[transition-state theory on HSE06-D3(BJ)//r²SCAN+rVV10] amorphous SiO2 with 4.1 OH per nm², trimethylaluminium adsorbed, 1.45 nm² cell (remark: not checked against measurements; one patch of a glass that a learned potential made; the slab has a lower form): Arrhenius activation energy of molecular desorption (250 °C) = 1.01 eV, log10 of the rate constant of molecular desorption in s⁻¹ (150 °C) = 6.2, log10 of the rate constant of molecular desorption in s⁻¹ (250 °C) = 8.5, log10 of the rate constant of molecular desorption in s⁻¹ (350 °C) = 10.0, log10 of the rate constant of molecular desorption in s⁻¹ (450 °C) = 11.1
[transition-state theory on optB88-vdW//r²SCAN+rVV10] non-crystalline Si₃N₄ with 4.3 surface NH₂ and 4.3 surface NH per square nanometer, AlCl3 adsorbed, surface cell area 1.16 nm² (remark: not checked against measurements; one patch of a glass that a learned potential made; the slab has a lower form): Arrhenius activation energy of molecular desorption (250 °C) = 2.38 eV, log10 of the rate constant of molecular desorption in s⁻¹ (150 °C) = -11.3, log10 of the rate constant of molecular desorption in s⁻¹ (250 °C) = -5.9, log10 of the rate constant of molecular desorption in s⁻¹ (350 °C) = -2.2, log10 of the rate constant of molecular desorption in s⁻¹ (450 °C) = 0.4